Relaxed structures from a DFT study of C on Si's site near the interface of SiO2 on the polar faces of 4H-SiC

They can include metastable forms and reference structures, such as a clean host or a free molecule. Learned potentials proposed many of the starting structures, and made any amorphous part.

A periodic cell (C183H16O126Si239), relaxed in HSE06:
564
Lattice="10.6704 11.089 0 -11.524 11.089 0 -0.8096 0.6209 25.9901" pbc="T T T"
C 4.056 4.635 0.516
C 3.627 15.722 0.514
C 3.164 7.625 0.639
C 2.726 18.712 0.622
C 0.965 5.301 0.735
C -4.951 6.864 0.709
C 6.151 6.864 0.714
C -2.829 9.03 0.713
C 8.269 9.034 0.711
C -3.564 12.135 0.745
C 7.534 12.137 0.745
C -6.592 12.724 0.66
C 4.506 12.723 0.657
C 0.538 16.389 0.733
C 1.884 2.382 0.776
C -1.086 3.053 0.805
C -1.919 6.069 0.816
C 0.179 8.29 0.818
C -5.797 9.817 0.79
C 5.303 9.817 0.793
C -8.784 10.563 0.772
C 2.315 10.561 0.773
C -0.677 11.202 0.777
C 10.422 11.203 0.781
C 1.457 13.469 0.774
C -1.511 14.138 0.801
C -4.495 14.979 0.791
C 6.601 14.98 0.791
C -2.342 17.157 0.812
C -0.251 19.379 0.816
Si 2.747 5.852 1.182
Si -7.9 13.988 1.246
Si 3.198 13.986 1.244
Si 2.319 16.94 1.179
Si -6.233 8.086 1.333
Si 4.872 8.087 1.343
Si -4.068 10.326 1.282
Si 7.031 10.328 1.283
Si -5.792 16.219 1.304
Si 5.303 16.219 1.302
Si 0.603 3.58 1.399
Si -2.365 4.321 1.403
Si -0.231 6.585 1.448
Si -3.251 7.322 1.357
Si 1.891 8.819 1.356
Si -1.12 9.5 1.387
Si -7.067 11.044 1.372
Si 4.032 11.044 1.372
Si -10.068 11.752 1.395
Si 1.029 11.75 1.393
Si -4.93 13.265 1.363
Si 6.167 13.265 1.362
Si 0.177 14.667 1.397
Si -2.789 15.408 1.399
Si -0.657 17.674 1.446
Si -3.673 18.411 1.356
Si 1.461 19.908 1.351
Si -1.547 20.59 1.388
Si -1.894 12.453 1.51
Si 9.203 12.455 1.512
C 2.747 5.843 3.133
C 2.32 16.932 3.13
C -3.227 7.318 3.239
C -6.226 8.072 3.219
C 4.874 8.072 3.225
C 1.902 8.805 3.242
C -4.067 10.312 3.199
C 7.031 10.313 3.2
C -7.065 11.036 3.249
C 4.033 11.036 3.249
C -4.933 13.24 3.247
C 6.165 13.24 3.246
C -7.906 13.987 3.171
C 3.191 13.986 3.17
C -5.799 16.2 3.203
C 5.297 16.2 3.202
C -3.651 18.408 3.239
C 1.475 19.894 3.238
C 0.617 3.609 3.275
C -2.365 4.357 3.273
C -0.225 6.571 3.299
C -1.101 9.521 3.267
C -10.058 11.757 3.272
C 1.039 11.756 3.271
C -1.924 12.476 3.343
C 9.173 12.477 3.344
C 0.19 14.697 3.273
C -2.79 15.446 3.27
C -0.651 17.66 3.298
C -1.528 20.61 3.268
Si 2.339 4.126 3.829
Si 4.445 6.341 3.829
Si -4.511 8.571 3.837
Si 6.589 8.572 3.84
Si -6.217 14.476 3.849
Si 4.88 14.476 3.849
Si 1.912 15.214 3.827
Si 4.017 17.43 3.827
Si 0.208 1.895 3.93
Si -0.656 4.844 3.9
Si -3.664 5.594 3.86
Si 1.494 7.072 3.858
Si -1.52 7.804 3.893
Si -7.495 9.307 3.869
Si 3.604 9.307 3.872
Si 0.615 10.025 3.887
Si -2.375 10.75 3.905
Si 8.723 10.75 3.907
Si -5.356 11.518 3.867
Si 5.741 11.518 3.868
Si -8.342 12.268 3.863
Si 2.756 12.268 3.863
Si -0.219 12.984 3.929
Si -3.228 13.722 3.896
Si 7.868 13.722 3.898
Si -1.081 15.933 3.898
Si -4.089 16.684 3.858
Si 1.068 18.161 3.856
Si -1.946 18.893 3.894
Si 0.189 21.114 3.886
C 2.341 4.125 5.739
C 4.451 6.343 5.731
C -4.511 8.564 5.737
C 6.588 8.565 5.739
C -6.213 14.469 5.748
C 4.884 14.469 5.748
C 1.915 15.214 5.737
C -4.084 16.684 5.749
C 4.024 17.432 5.731
C 0.199 1.896 5.802
C -0.657 4.848 5.776
C -3.658 5.594 5.75
C 1.492 7.072 5.751
C -1.515 7.806 5.774
C -7.492 9.303 5.762
C 3.605 9.304 5.764
C 0.62 10.029 5.78
C -2.375 10.754 5.783
C 8.722 10.753 5.785
C -5.356 11.505 5.757
C 5.741 11.505 5.759
C -8.342 12.261 5.764
C 2.756 12.261 5.764
C -0.227 12.986 5.801
C -3.229 13.721 5.775
C 7.868 13.72 5.776
C -1.083 15.938 5.775
C 1.065 18.161 5.75
C -1.941 18.895 5.775
C 0.193 21.117 5.779
Si 0.638 3.628 6.386
Si -2.371 4.359 6.377
Si 2.761 5.844 6.386
Si -0.218 6.577 6.374
Si -3.235 7.326 6.364
Si -6.215 8.066 6.372
Si 4.883 8.066 6.372
Si 1.907 8.797 6.393
Si -1.088 9.53 6.401
Si -4.084 10.276 6.397
Si 7.013 10.276 6.399
Si -7.062 11.025 6.392
Si 4.036 11.025 6.394
Si -10.043 11.756 6.407
Si 1.054 11.757 6.407
Si -1.947 12.483 6.388
Si 9.15 12.483 6.39
Si -4.94 13.226 6.379
Si 6.157 13.225 6.381
Si -7.913 13.981 6.389
Si 3.185 13.981 6.39
Si 0.213 14.718 6.385
Si -2.798 15.45 6.375
Si -5.796 16.2 6.362
Si 5.3 16.199 6.362
Si 2.334 16.932 6.386
Si -0.644 17.667 6.373
Si -3.661 18.416 6.364
Si 1.48 19.886 6.392
Si -1.514 20.619 6.403
C -0.212 6.581 8.248
C -3.235 7.332 8.238
C -5.798 16.201 8.243
C 5.298 16.2 8.244
C -0.638 17.671 8.248
C -3.662 18.421 8.239
C 0.644 3.627 8.262
C -2.366 4.355 8.254
C 2.759 5.842 8.283
C -6.211 8.063 8.265
C 4.887 8.064 8.266
C -9.19 8.796 8.281
C 1.908 8.796 8.282
C -1.085 9.534 8.284
C -4.083 10.279 8.287
C 7.014 10.279 8.29
C -7.063 11.02 8.287
C 4.035 11.021 8.289
C -10.045 11.758 8.295
C 1.053 11.759 8.294
C -1.947 12.48 8.258
C 9.149 12.478 8.261
C -4.943 13.215 8.26
C 6.154 13.214 8.263
C -7.911 13.974 8.286
C 3.187 13.974 8.287
C 0.219 14.719 8.262
C -2.792 15.447 8.252
C 2.331 16.93 8.284
C -1.512 20.623 8.286
Si -1.934 6.113 8.826
Si -4.532 14.946 8.835
Si 6.565 14.946 8.837
Si -2.359 17.204 8.826
Si -1.057 3.101 8.856
Si 1.053 5.345 8.913
Si -4.933 6.831 8.888
Si -7.908 7.565 8.918
Si 3.191 7.566 8.92
Si 0.199 8.3 8.902
Si -2.8 9.045 8.903
Si -5.788 9.783 8.921
Si 5.309 9.783 8.924
Si -8.765 10.522 8.916
Si 2.332 10.522 8.917
Si -11.761 11.266 8.911
Si -0.663 11.266 8.908
Si -3.649 12.006 8.915
Si 7.448 12.006 8.92
Si -6.641 12.74 8.939
Si 4.456 12.74 8.942
Si -9.614 13.489 8.926
Si 1.483 13.491 8.927
Si -1.483 14.194 8.85
Si -7.49 15.697 8.917
Si 3.606 15.697 8.919
Si 0.624 16.437 8.918
Si -5.361 17.92 8.888
Si -0.227 19.388 8.904
Si -3.227 20.134 8.903
C -1.044 3.082 10.719
C -1.933 6.115 10.673
C -1.469 14.181 10.709
C -4.539 14.936 10.684
C 6.557 14.935 10.685
C -2.359 17.209 10.674
C 1.054 5.339 10.82
C -4.93 6.828 10.783
C -7.902 7.567 10.822
C 3.199 7.567 10.827
C 0.196 8.292 10.79
C -2.8 9.042 10.795
C -5.785 9.782 10.822
C 5.311 9.782 10.827
C -8.768 10.522 10.803
C 2.329 10.523 10.803
C -11.764 11.272 10.801
C -0.667 11.273 10.798
C -3.643 12.01 10.823
C 7.452 12.008 10.83
C -9.614 13.497 10.828
C 1.481 13.499 10.831
C -7.484 15.697 10.82
C 3.611 15.698 10.824
C 0.622 16.435 10.831
C -5.358 17.918 10.783
C -0.23 19.381 10.793
C -3.226 20.133 10.796
C -6.642 12.738 10.864
C 4.453 12.738 10.868
Si -2.364 4.348 11.094
Si -2.789 15.442 11.091
Si -5.325 5.092 11.387
Si -0.256 6.557 11.395
Si -3.213 7.296 11.385
Si -9.197 8.798 11.419
Si 1.899 8.798 11.418
Si -1.082 9.54 11.392
Si -4.075 10.278 11.437
Si 7.022 10.276 11.439
Si -10.051 11.763 11.407
Si 1.046 11.764 11.406
Si -4.916 13.252 11.446
Si -5.751 16.181 11.385
Si -0.689 17.655 11.413
Si -3.642 18.386 11.38
Si -1.506 20.629 11.391
Si -1.513 1.412 11.471
Si 0.605 3.617 11.459
Si 2.767 5.841 11.454
Si -6.193 8.059 11.463
Si 4.91 8.061 11.474
Si -7.072 10.996 11.475
Si 4.022 10.997 11.479
Si -1.935 12.513 11.453
Si 6.179 13.253 11.451
Si -7.921 13.989 11.494
Si 3.174 13.99 11.501
Si 0.177 14.71 11.461
Si 2.338 16.933 11.457
C -2.356 4.324 12.817
C -2.781 15.426 12.813
C -5.278 5.079 13.264
C -0.283 6.526 13.293
C -3.193 7.263 13.278
C -9.214 8.795 13.293
C 1.881 8.793 13.289
C -1.078 9.554 13.259
C -4.074 10.277 13.324
C 7.021 10.273 13.325
C -10.046 11.765 13.262
C 1.051 11.766 13.262
C -5.705 16.169 13.263
C -0.724 17.632 13.333
C -3.624 18.351 13.267
C -1.497 20.64 13.254
C 0.563 3.619 13.41
C 2.787 5.856 13.356
C -6.173 8.053 13.402
C 4.937 8.058 13.43
C -7.073 10.978 13.394
C 4.021 10.977 13.399
C -1.939 12.54 13.428
C -4.901 13.265 13.375
C 6.195 13.265 13.377
C 0.137 14.716 13.413
C 2.357 16.949 13.361
C -1.52 1.421 13.477
C -7.939 14.01 13.45
C 3.156 14.011 13.462
Si -0.903 4.787 13.843
Si -3.457 5.43 13.788
Si -1.498 7.809 13.839
Si -3.885 16.522 13.786
Si -1.955 18.924 13.849
Si -2.742 2.872 13.885
Si -6.538 6.297 13.92
Si 4.559 6.296 13.921
Si 1.422 7.068 13.89
Si -10.472 10.045 13.883
Si 0.62 10.044 13.879
Si -2.365 10.772 13.924
Si -8.357 12.236 13.947
Si -3.168 13.968 13.869
Si -1.333 15.88 13.852
Si 0.996 18.165 13.904
Si 0.226 1.866 14.001
Si 2.249 4.191 14.038
Si -4.428 8.523 13.957
Si 6.702 8.528 13.974
Si -7.535 9.214 14.03
Si 3.557 9.214 14.035
Si 8.726 10.712 13.953
Si -5.352 11.517 13.959
Si 5.745 11.517 13.958
Si 2.737 12.235 13.957
Si -0.2 12.961 13.992
Si -6.174 14.501 13.95
Si 4.923 14.502 13.956
Si 1.82 15.287 14.044
C -2.379 4.407 15.132
C -2.81 15.492 15.129
H 1.259 7.138 15.337
H 0.847 18.245 15.352
O -6.295 6.162 15.548
O 4.797 6.159 15.547
O -1.551 7.938 15.468
O -10.41 10.221 15.524
O 0.669 10.213 15.523
O -2.129 19.134 15.479
O -4.096 8.558 15.586
O 7.153 8.574 15.601
O -7.758 8.938 15.648
O 3.307 8.94 15.647
O 8.707 10.27 15.563
O -2.356 10.509 15.553
O -5.465 11.535 15.575
O 5.64 11.542 15.57
O -8.554 12.125 15.576
O 2.53 12.111 15.586
O -6.015 14.712 15.579
O 5.091 14.72 15.584
O 0.44 1.658 15.658
O 2.001 4.473 15.655
O 0.007 12.745 15.651
O 1.568 15.582 15.66
C -3.053 20.043 15.982
Si -2.6 8.999 16.12
H -2.396 4.453 16.217
Si -9.972 11.64 16.208
Si 1.108 11.629 16.214
H -2.833 15.531 16.213
Si -6.336 15.996 16.507
Si 4.766 16.002 16.515
H -0.669 1.777 17.117
Si 2.406 5.124 17.091
O 2.438 6.738 17.078
Si 3.048 8.243 17.104
Si -8.011 8.253 17.111
Si -5.293 11.842 17.136
Si 5.795 11.868 17.129
H -1.105 12.845 17.091
Si 1.982 16.231 17.095
O 2.025 17.846 17.093
O -4.049 12.853 17.3
O 7.044 12.875 17.294
O -2.891 20.039 17.325
O -7.636 15.657 17.401
O 3.459 15.663 17.4
O -5.241 16.365 17.624
O -4.821 5.271 17.651
O -2.325 8.945 17.684
O -6.609 12.574 17.748
O 4.474 12.617 17.709
O -6.558 8.196 17.802
O 4.498 8.211 17.791
O -5.023 10.408 17.85
O -9.821 11.527 17.804
O 1.237 11.49 17.813
O 6.02 10.446 17.863
O -1.49 12.622 17.948
O -1.072 1.562 17.967
O 2.028 9.074 18.046
O -9.003 9.115 18.055
O 1.522 4.576 18.328
O 1.094 15.684 18.33
Si -2.902 13.24 18.368
Si 8.182 13.272 18.37
O -2.376 3.807 18.476
O -2.795 14.862 18.464
O -2.57 17.563 18.501
Si -5.503 9.073 18.634
Si 5.58 9.079 18.6
Si -3.134 19.085 18.62
O -2.113 6.5 18.747
Si -2.69 8.004 18.94
Si 1.481 10.314 18.93
Si -9.568 10.36 18.924
O -4.724 19.157 18.889
O -4.302 8.067 19.021
Si 4.137 13.317 19.133
Si -5.212 5.045 19.248
Si -6.927 13.33 19.151
Si -5.61 16.153 19.227
O -8.487 13.713 19.302
O 2.575 13.695 19.286
O -5.999 14.601 19.419
O 5.051 14.588 19.439
Si -2.792 16.203 19.375
Si -2.389 5.076 19.485
Si 1.912 3.714 19.659
H -6.254 5.955 19.714
O 0.081 10.052 19.679
Si 1.472 14.804 19.652
H -6.659 17.048 19.706
O -0.298 21.205 19.659
O -3.345 12.551 19.766
O 7.721 12.609 19.771
O -2.41 19.751 19.887
O 4.926 9.526 20.001
O -6.183 9.567 19.998
O -3.865 5.235 20.125
O 2.554 10.624 20.124
O -8.522 10.689 20.133
O -4.246 16.376 20.066
O 0.566 2.994 20.192
O 4.561 12.227 20.236
O 0.113 14.103 20.181
O -2.063 8.654 20.263
O -6.5 12.272 20.284
O -1.685 16.003 20.533
O -1.31 4.808 20.648
Si 4.098 10.743 20.642
Si -6.985 10.786 20.663
Si -1.462 20.774 20.679
Si -1.003 9.728 20.829
O 2.442 4.677 20.879
O 2.018 15.751 20.88
O 9.166 10.918 21.223
Si -0.946 14.74 21.24
Si -0.491 3.565 21.29
O -1.823 11.032 21.331
Si 8.235 12.243 21.251
Si -2.844 12.295 21.274
O -1.506 2.4 21.729
O -2.012 13.628 21.695
O 0.639 17.803 21.746
O 1.043 6.699 21.77
O -0.791 20.033 21.957
O -0.25 9.021 22.079
Si 1.653 5.25 22.179
O -6.549 10.699 22.219
O 4.527 10.691 22.204
O 6.922 12.04 22.199
O -4.158 12.061 22.213
Si 1.228 16.351 22.167
O 0.424 4.206 22.486
O -0.036 15.345 22.456
Si -0.265 18.726 22.719
Si 0.188 7.641 22.768
Si 5.626 11.537 23.057
Si -5.454 11.553 23.07
O -1.13 6.795 23.226
O -1.555 17.857 23.209
O 2.53 5.504 23.516
O 2.091 16.595 23.517
O -6.298 12.67 23.846
O 4.794 12.663 23.836
O 0.682 19.072 23.997
O -2.268 4.463 24.13
O 1.141 7.926 24.052
O -2.694 15.548 24.132
O -7.411 14.795 24.243
O 3.677 14.791 24.237
O -1.338 2.038 24.345
O -6.032 5.995 24.324
O -7.186 8.176 24.276
O 3.929 8.187 24.289
O -4.441 8.258 24.301
O -4.917 10.673 24.301
O 6.167 10.661 24.29
O -1.779 13.113 24.326
O -6.452 17.087 24.328
O -4.854 19.343 24.306
O -8.707 10.132 24.355
O 2.379 10.119 24.354
O -2.381 10.366 24.362
O -11.098 11.251 24.352
O -0.002 11.252 24.354
O -8.899 12.68 24.386
O 2.199 12.672 24.385
O -2.814 21.473 24.358
Si -1.511 5.88 24.494
Si -1.932 16.962 24.49
Si -7.85 16.269 24.619
Si 3.241 16.266 24.615
Si -5.797 7.519 24.832
Si 5.313 7.519 24.839
Si -8.682 8.57 24.757
Si 2.434 8.565 24.78
Si -3.786 9.677 24.85
Si 7.31 9.683 24.847
Si -7.445 13.299 24.765
Si 3.652 13.295 24.76
Si -9.599 11.331 24.921
Si 1.497 11.324 24.922
Si -1.469 11.626 24.904
Si 9.632 11.633 24.909
Si -2.301 3.125 25.073
Si -2.729 14.207 25.068
O -0.105 5.67 25.315
O -0.522 16.765 25.31
O -2.55 6.766 25.374
O -4.08 13.233 25.362
O 7.02 13.234 25.36
O -2.967 17.854 25.371
H 0.991 3.012 25.672
H -0.649 8.865 25.714
H 4.464 10.449 25.69
H -6.637 10.453 25.687
H 0.566 14.098 25.67
H -5.276 15.587 25.687
H 5.822 15.588 25.687
H -1.08 19.954 25.712
